First-principles data

crystal	symmetry	case	theory	remark	overall reaction energy per atom removed [eV]
Al2O3 in its bulk form	R-3c	etch reaction 1/2 Al2O3(s) + 3 HCl(g) + TMEDA(g) → AlCl3(TMEDA)(g) + 1.5 H2O(g) (TMEDA = tetramethylethylenediamine)	RPBE//r2SCAN+rVV10	only r2SCAN+rVV10 has a lab check's verdict	-0.42
bulk ZrF4	C2/c	etch reaction ZrF4(s) + 2 pyridine(g) → ZrF4(py)2(g) (py = pyridine)	HSE06-D3(BJ)//r2SCAN+rVV10	only r2SCAN+rVV10 has a lab check's verdict	0.27
chlorinated m-HfO2(-111), Cl areal density 9.2 × 10¹⁴ cm⁻²	-	reaction Hf* + 4 Cl* + HI(g) → Hf vacancy + HfCl3I(g) + HCl(g) at a top Hf atom (originally bonded to 4 O and 3 Cl), surface unit cell of 1.31 nm²	ωB97M-V//r2SCAN+rVV10	r2SCAN+rVV10 missed its lab check on which materials etch; includes the strain of a crowded layer; may include a rearrangement of the surface	1.92
(01-12) face of α-AlF3 after addition of one AlF3 formula unit	-	reaction Al* + 3 F* + 3 SiCl4(g) → AlCl3(g) + 3 SiFCl3(g) at the added Al atom (originally bonded to 5 F), surface unit cell of 1.92 nm²	RPBE//r2SCAN+rVV10	r2SCAN+rVV10 missed its lab check on which materials etch	1.05
ZrF4 in its bulk form	C2/c	etch reaction ZrF4(s) + Hhfac(g) → ZrF3(hfac)(g) + HF(g)	ωB97M-V//r2SCAN+rVV10	only r2SCAN+rVV10 has a lab check's verdict	2.50
amorphous HfF4	-	reaction Hf* + 4 F* + 3 Hhfac(g) → Hf vacancy + HfF(hfac)3(g) + 3 HF(g) at a top Hf atom (originally bonded to 6 F), 1.39 nm² cell	HSE06-D3(BJ)//r2SCAN+rVV10	r2SCAN+rVV10 missed its lab check on which materials etch; one site of one small amorphous model	2.26
F-covered bixbyite In2O3(111) with 3.4 F atoms per nm²	-	reaction In* + 3 F* + 3 H2(g) → In vacancy + InH3(g) + 3 HF(g) at a top In atom (originally bonded to 3 O and 3 F), surface unit cell of 1.78 nm²	ωB97M-V//r2SCAN+rVV10	r2SCAN+rVV10 missed its lab check on which materials etch	7.65
CuCl2 in its bulk form	C2/m	etch reaction CuCl2(s) + TMEDA(g) → CuCl2(TMEDA)(g) (TMEDA = tetramethylethylenediamine)	RPBE//r2SCAN+rVV10	only r2SCAN+rVV10 has a lab check's verdict	-0.42
bulk NiCl2	R-3m	etch reaction NiCl2(s) + en(g) → NiCl2(en)(g) (en = ethylenediamine)	RPBE//r2SCAN+rVV10	only r2SCAN+rVV10 has a lab check's verdict	-0.54
(01-12) GaF3 with one additional GaF3 unit	-	reaction Ga* + 3 F* + 2 Al(CH3)3(g) → GaF(CH3)2(g) + 2 AlF(CH3)2(g) at the added Ga atom (originally bonded to 6 F), surface unit cell of 2.01 nm²	rev-vdW-DF2//r2SCAN+rVV10	r2SCAN+rVV10 missed its lab check on which materials etch	-0.57
surface-fluorinated wurtzite ZnO(10-10), θ(F) = 11.9 nm⁻²	-	reaction Zn* + 2 F* + HCOOH(g) → Zn vacancy + ZnF(HCOO)(g) + HF(g) at a top Zn atom (originally bonded to 4 F and 1 O), surface unit cell of 1.34 nm²	r2SCAN+rVV10	this method missed its lab check on which materials etch; the surface is metastable, as it has a lower form	2.59
bulk copper	Fm-3m	etch reaction Cu(s) + 2 HCl(g) + PMe3(g) → CuCl2(PMe3)(g) + H2(g)	rev-vdW-DF2//r2SCAN+rVV10	only r2SCAN+rVV10 has a lab check's verdict	-0.32